Simulation summary

We ran r²SCAN on Ca8Ga2Ge (C2/m) and found that its plasma frequency ωp is 1.91 eV, its square root of the mean-square Fermi velocity is 3.33 ×10⁵ m/s, its ρ0 × λ is 47.8 ×10⁻¹⁶ Ω m², its smallest principal plasma frequency is 1.69 eV, its Drude plasma energy (maximum over directions) is 2.05 eV and its ρλ product along the best axis is 44.1 ×10⁻¹⁶ Ω m². When V12Pt3Ga (Pmmm) is calculated with r²SCAN, the plasma frequency ωp is 1.77 eV, the square root of the mean-square Fermi velocity is 1.31 ×10⁵ m/s, the ρ0 × λ is 23.1 ×10⁻¹⁶ Ω m², the smallest principal plasma frequency is 1.54 eV, the Drude plasma energy (maximum over directions) is 1.95 eV and the ρλ product along the best axis is 19.2 ×10⁻¹⁶ Ω m². When Sc3NiPt2 (P-3m1) is calculated with r²SCAN, the plasma frequency ωp is 5.47 eV, the square root of the mean-square Fermi velocity is 5.80 ×10⁵ m/s, the ρ0 × λ is 9.92 ×10⁻¹⁶ Ω m², the smallest principal plasma frequency is 5.40 eV, the Drude plasma energy (maximum over directions) is 5.51 eV and the ρλ product along the best axis is 9.77 ×10⁻¹⁶ Ω m². We ran r²SCAN on Ta6WFe5 (Cmmm) and found that its plasma frequency ωp is 3.61 eV, its square root of the mean-square Fermi velocity is 3.36 ×10⁵ m/s, its ρ0 × λ is 14.2 ×10⁻¹⁶ Ω m², its smallest principal plasma frequency is 3.46 eV, its Drude plasma energy (maximum over directions) is 3.73 eV and its ρλ product along the best axis is 13.6 ×10⁻¹⁶ Ω m². We ran r²SCAN on La2Y3Ga4 (P2_1/c) and found that its plasma frequency ωp is 1.44 eV, its square root of the mean-square Fermi velocity is 1.77 ×10⁵ m/s, its ρ0 × λ is 45.1 ×10⁻¹⁶ Ω m², its smallest principal plasma frequency is 1.16 eV, its Drude plasma energy (maximum over directions) is 1.60 eV and its ρλ product along the best axis is 35.7 ×10⁻¹⁶ Ω m². When Zn2InGa5 (Immm) is calculated with r²SCAN, the plasma frequency ωp is 7.17 eV, the square root of the mean-square Fermi velocity is 10.5 ×10⁵ m/s, the ρ0 × λ is 10.7 ×10⁻¹⁶ Ω m², the smallest principal plasma frequency is 6.54 eV, the Drude plasma energy (maximum over directions) is 8.01 eV and the ρλ product along the best axis is 9.12 ×10⁻¹⁶ Ω m². We ran r²SCAN on HfZn2Ga2 (Cmcm) and found that its plasma frequency ωp is 5.27 eV, its square root of the mean-square Fermi velocity is 7.83 ×10⁵ m/s, its ρ0 × λ is 14.7 ×10⁻¹⁶ Ω m², its smallest principal plasma frequency is 3.41 eV, its Drude plasma energy (maximum over directions) is 6.32 eV and its ρλ product along the best axis is 10.0 ×10⁻¹⁶ Ω m². We ran r²SCAN on Y2GaAs (Cmcm) and found that its plasma frequency ωp is 2.70 eV, its square root of the mean-square Fermi velocity is 4.23 ×10⁵ m/s, its ρ0 × λ is 31.3 ×10⁻¹⁶ Ω m², its smallest principal plasma frequency is 1.20 eV, its Drude plasma energy (maximum over directions) is 3.27 eV and its ρλ product along the best axis is 22.3 ×10⁻¹⁶ Ω m². When La5MgIn6 (Immm) is calculated with r²SCAN, the plasma frequency ωp is 2.81 eV, the square root of the mean-square Fermi velocity is 4.03 ×10⁵ m/s, the ρ0 × λ is 27.8 ×10⁻¹⁶ Ω m², the smallest principal plasma frequency is 2.33 eV, the Drude plasma energy (maximum over directions) is 3.46 eV and the ρλ product along the best axis is 19.4 ×10⁻¹⁶ Ω m². When Ni8Sn2Sb (Immm) is calculated with r²SCAN, the plasma frequency ωp is 4.24 eV, the square root of the mean-square Fermi velocity is 3.92 ×10⁵ m/s, the ρ0 × λ is 11.5 ×10⁻¹⁶ Ω m², the smallest principal plasma frequency is 3.64 eV, the Drude plasma energy (maximum over directions) is 5.17 eV and the ρλ product along the best axis is 7.74 ×10⁻¹⁶ Ω m². When ScAu2Sb (P4/mmm) is calculated with r²SCAN, the plasma frequency ωp is 5.13 eV, the square root of the mean-square Fermi velocity is 7.00 ×10⁵ m/s, the ρ0 × λ is 14.4 ×10⁻¹⁶ Ω m², the smallest principal plasma frequency is 4.80 eV, the Drude plasma energy (maximum over directions) is 5.29 eV and the ρλ product along the best axis is 14.3 ×10⁻¹⁶ Ω m². We ran r²SCAN on Ba3GaAlSi2 (Imm2) and found that its plasma frequency ωp is 2.13 eV, its square root of the mean-square Fermi velocity is 3.86 ×10⁵ m/s, its ρ0 × λ is 43.1 ×10⁻¹⁶ Ω m², its smallest principal plasma frequency is 0.66 eV, its Drude plasma energy (maximum over directions) is 3.03 eV and its ρλ product along the best axis is 22.9 ×10⁻¹⁶ Ω m². When Tc3Pd (P6_3/mmc) is calculated with r²SCAN, the plasma frequency ωp is 5.55 eV, the square root of the mean-square Fermi velocity is 6.74 ×10⁵ m/s, the ρ0 × λ is 11.4 ×10⁻¹⁶ Ω m², the smallest principal plasma frequency is 5.05 eV, the Drude plasma energy (maximum over directions) is 6.43 eV and the ρλ product along the best axis is 8.42 ×10⁻¹⁶ Ω m². We ran r²SCAN on Hf6RhSb2 (P-62m) and found that its plasma frequency ωp is 3.50 eV, its square root of the mean-square Fermi velocity is 4.42 ×10⁵ m/s, its ρ0 × λ is 18.0 ×10⁻¹⁶ Ω m², its smallest principal plasma frequency is 1.83 eV, its Drude plasma energy (maximum over directions) is 5.48 eV and its ρλ product along the best axis is 7.57 ×10⁻¹⁶ Ω m². We ran r²SCAN on Pd2O3 (C2/m) and found that its plasma frequency ωp is 1.00 eV, its square root of the mean-square Fermi velocity is 1.66 ×10⁵ m/s, its ρ0 × λ is 88.3 ×10⁻¹⁶ Ω m², its smallest principal plasma frequency is 0.70 eV, its Drude plasma energy (maximum over directions) is 1.35 eV and its ρλ product along the best axis is 48.5 ×10⁻¹⁶ Ω m². We ran r²SCAN on Cr3Mn3B8 (Pmm2) and found that its plasma frequency ωp is 3.46 eV, its square root of the mean-square Fermi velocity is 3.03 ×10⁵ m/s, its ρ0 × λ is 13.5 ×10⁻¹⁶ Ω m², its smallest principal plasma frequency is 2.77 eV, its Drude plasma energy (maximum over directions) is 4.04 eV and its ρλ product along the best axis is 9.61 ×10⁻¹⁶ Ω m². We ran r²SCAN on Ni7Si2Sb (I4/mmm) and found that its plasma frequency ωp is 4.18 eV, its square root of the mean-square Fermi velocity is 4.20 ×10⁵ m/s, its ρ0 × λ is 12.7 ×10⁻¹⁶ Ω m², its smallest principal plasma frequency is 4.14 eV, its Drude plasma energy (maximum over directions) is 4.20 eV and its ρλ product along the best axis is 12.3 ×10⁻¹⁶ Ω m². We ran r²SCAN+rVV10 on MoBi2S (C2/m) and found that its plasma frequency ωp is 3.49 eV, its square root of the mean-square Fermi velocity is 6.87 ×10⁵ m/s, its ρ0 × λ is 33.3 ×10⁻¹⁶ Ω m², its smallest principal plasma frequency is 0.93 eV, its Drude plasma energy (maximum over directions) is 5.73 eV and its ρλ product along the best axis is 13.9 ×10⁻¹⁶ Ω m². When Sr2PdZnGa2 (Ibam) is calculated with r²SCAN, the plasma frequency ωp is 3.16 eV, the square root of the mean-square Fermi velocity is 3.89 ×10⁵ m/s, the ρ0 × λ is 21.0 ×10⁻¹⁶ Ω m², the smallest principal plasma frequency is 2.18 eV, the Drude plasma energy (maximum over directions) is 3.65 eV and the ρλ product along the best axis is 16.3 ×10⁻¹⁶ Ω m². When LaMgPt (P2_1/m) is calculated with r²SCAN, the plasma frequency ωp is 2.83 eV, the square root of the mean-square Fermi velocity is 3.26 ×10⁵ m/s, the ρ0 × λ is 21.4 ×10⁻¹⁶ Ω m², the smallest principal plasma frequency is 1.97 eV, the Drude plasma energy (maximum over directions) is 3.69 eV and the ρλ product along the best axis is 13.1 ×10⁻¹⁶ Ω m². When La6Co2Cu (Immm) is calculated with r²SCAN, the plasma frequency ωp is 1.91 eV, the square root of the mean-square Fermi velocity is 2.16 ×10⁵ m/s, the ρ0 × λ is 32.4 ×10⁻¹⁶ Ω m², the smallest principal plasma frequency is 1.87 eV, the Drude plasma energy (maximum over directions) is 1.98 eV and the ρλ product along the best axis is 30.8 ×10⁻¹⁶ Ω m². We ran r²SCAN on Sc12Cu5Bi (Immm) and found that its plasma frequency ωp is 1.27 eV, its square root of the mean-square Fermi velocity is 1.39 ×10⁵ m/s, its ρ0 × λ is 47.4 ×10⁻¹⁶ Ω m², its smallest principal plasma frequency is 1.06 eV, its Drude plasma energy (maximum over directions) is 1.42 eV and its ρλ product along the best axis is 40.9 ×10⁻¹⁶ Ω m². We ran r²SCAN on Pd3In2Sb (Cmcm) and found that its plasma frequency ωp is 5.34 eV, its square root of the mean-square Fermi velocity is 7.27 ×10⁵ m/s, its ρ0 × λ is 13.8 ×10⁻¹⁶ Ω m², its smallest principal plasma frequency is 4.77 eV, its Drude plasma energy (maximum over directions) is 5.64 eV and its ρλ product along the best axis is 12.6 ×10⁻¹⁶ Ω m². When V2Pd8Zn (C2/m) is calculated with r²SCAN, the plasma frequency ωp is 2.32 eV, the square root of the mean-square Fermi velocity is 2.07 ×10⁵ m/s, the ρ0 × λ is 20.9 ×10⁻¹⁶ Ω m², the smallest principal plasma frequency is 2.09 eV, the Drude plasma energy (maximum over directions) is 2.49 eV and the ρλ product along the best axis is 19.0 ×10⁻¹⁶ Ω m².